* Nb3SeICl6 in P3m1, no. 156: r2SCAN+rVV10 formation energy -1.49 eV per atom
* RbNaAgSb in P21/m: r2SCAN+rVV10 formation energy -0.44 eV per atom
* C21H16O3 in P21: r2SCAN+rVV10 formation energy -0.13 eV per atom
* Co2N in P-31m, no. 162: DFT (r2SCAN) formation energy 0.20 eV per atom
* SrHfS3 in C2/m, no. 12: r2SCAN+rVV10 formation energy -2.03 eV per atom
* Y3Mg7Ru in P63/mmc: DFT (r2SCAN) formation energy -0.16 eV per atom
* FrAmTe4 in P4/nbm, no. 125: r2SCAN+rVV10 formation energy -0.99 eV per atom
* NaScSeS in R3m: DFT (r2SCAN) formation energy -1.92 eV per atom
* Ta2Mo3 in R-3m, no. 166: DFT (r2SCAN) formation energy -0.19 eV per atom
* Rb3Na2PuF9 in P-3m1, no. 164: DFT (r2SCAN) formation energy -3.26 eV per atom
* La2MnSbO7 in Imma, no. 74: r2SCAN+U formation energy -2.80 eV per atom
* CePmO2I2 in P4mm, no. 99: r2SCAN+rVV10 formation energy -3.00 eV per atom
* Ca8Pd2Al in C2/m, no. 12: DFT (r2SCAN) formation energy -0.30 eV per atom
* Pt6CuSn in P4/mmm, no. 123: DFT (r2SCAN) formation energy -0.23 eV per atom
* SrPdAl11 in C2/m, no. 12: DFT (r2SCAN) formation energy -0.21 eV per atom
* Sr2PtCu3Sb4 in P-4m2, no. 115: DFT (r2SCAN) formation energy -0.56 eV per atom